First-principles data

hybrid DFT (HSE06) run on BaMgNiF₇ in P2₁/c finished: calculated least direct gap = 3.11 eV
r2SCAN with spin–orbit coupling run on BaFe₂O(BO₃)₂ in R32 finished: magnetic anisotropy constant = -0.32 MJ/m³, magnetic anisotropy energy = -0.19 meV per magnetic atom
DFT (r2SCAN) run on Sr₂Ni₃Sn₂ in Pmma finished: mean Bader charge (Sr) = 1.32 e, mean Bader charge (Ni) = -0.47 e, mean Bader charge (Sn) = -0.61 e
r2SCAN+rVV10 shifted to the HSE06 gap run on Tl2PbGeCl6 in C2/m finished: refractive index at 589 nm (nearly perpendicular to the bc plane) = 2.27, refractive index at 589 nm (along b) = 2.29, refractive index at 589 nm (at 10° from c) = 2.34
DFT (r2SCAN) run on MnPt₂Cu in I4/mmm finished: interband ε2 (3 eV) = 19, interband ε2 (5 eV) = 5.9
DFT (r2SCAN) run on Ca₃Co₄As₄ in I-43m finished: net moment = 0.00 μB/atom
r2SCAN+rVV10 shifted to the HSE06 gap run on LiMnP₂S₆ in C2 finished: calculated onset above band gap = 0.20 eV, onset of direct absorption at 10 per μm = 1.91 eV, direct absorption at 589 nm = 17 per μm, efficiency of an ideal solar cell 0.5 μm thick by direct absorption = 16.5 %
DFT (r2SCAN) run on AcMgPtZn₂ in Imm2 finished: mean Bader basin volume (Ac) = 25.6 Å³, mean Bader basin volume (Mg) = 7.1 Å³, mean Bader basin volume (Pt) = 30.7 Å³, mean Bader basin volume (Zn) = 22.2 Å³